Within PBEsol, a Pb_{Ga} center in AlGaNP in P3m1 (1 of 9 replaced) is found to have an a-axis length of 3.535 angstrom, a c-axis length of 5.872 angstrom, an average nearest-neighbor distance at the 4-coordinate dopant site of 2.565 angstrom and a ΔV_atom/V_atom of 2.983 %.
Within PBEsol, Ge substituting for Sb in CuPt-ordered In2AsSb in R3m (1 in 7) is found to have an a-axis length of 4.419 angstrom, a c-axis length of 21.92 angstrom, an average nearest-neighbor distance at the 4-coordinate dopant site of 2.603 angstrom and a ΔV_atom/V_atom of -1.621 %.
Within PBE+D3(BJ), LuTaS2Se2 in Pm is found to have an a-axis length of 5.811 angstrom, a lattice parameter b of 3.621 angstrom, a c-axis length of 6.450 angstrom, a crystal density of 7.072 g/cm³, a mean nearest-neighbor separation of 2.523 angstrom and an angle between the a and c axes of the conventional cell of 90.70 °.
Within PBEsol, Ba substituting for Rb (next to 4 As, 4 Ca, 4 Rb and 2 Sb) in Rb2Ca2AsSb in P4mm (under +1.5% of biaxial strain in the (001) plane, 25% Ba) is found to have an a-axis length of 5.292 angstrom, a c-axis length of 8.019 angstrom, an average nearest-neighbor distance at the 14-coordinate dopant site of 4.019 angstrom and a ΔV_atom/V_atom of -0.381 %.
Within PBEsol, NiPtLu₂Sb₂ in R3m is found to have an a-axis length of 4.469 angstrom, a c-axis length of 21.86 angstrom, a crystal density of 11.16 g/cm³, a mean nearest-neighbor separation of 2.694 angstrom and a mean bond length at the Ni site for 8-fold coordination of 2.704 angstrom.
BeGeAs₂ in P3m1 was studied in PBEsol, where its a-axis length equals 3.803 angstrom and its c-axis length equals 6.281 angstrom.
Mg2PCl in P3m1 was studied in PBE, where its a-axis length equals 3.951 angstrom and its c-axis length equals 6.514 angstrom.
Al substituting for Ge in Ge2Ti2Te5 in P-3m1 (25% Al) was studied in rev-vdW-DF2, where its a-axis length equals 3.904 angstrom, its c-axis length equals 17.62 angstrom, its average nearest-neighbor distance at the 6-coordinate dopant site equals 2.902 angstrom and its ΔV_atom/V_atom equals -0.140 %.
ordered Ga₀.₅Al₁.₅O₃ in R3̄ was studied in PBE, where its a-axis length equals 4.928 angstrom and its c-axis length equals 13.69 angstrom.
Co substituting for Cu (site 2 of 2) in ScCu3In2O6 in P-3m1 (1 in 9) was studied in PBEsol, where its a-axis length equals 3.276 angstrom, its c-axis length equals 17.22 angstrom, its average nearest-neighbor distance at the 2-coordinate dopant site equals 1.796 angstrom and its ΔV_atom/V_atom equals 0.162 %.
Sn₃HfS₈ in R3̄m was studied in r2SCAN, where its a-axis length equals 7.386 angstrom and its c-axis length equals 18.04 angstrom.
Within PBEsol, Sb substituting for Pb in PbSnSSe in R3m (1 in 7) is found to have an a-axis length of 4.176 angstrom, a c-axis length of 20.52 angstrom, an average nearest-neighbor distance at the 6-coordinate dopant site of 2.858 angstrom and a ΔV_atom/V_atom of -0.623 %.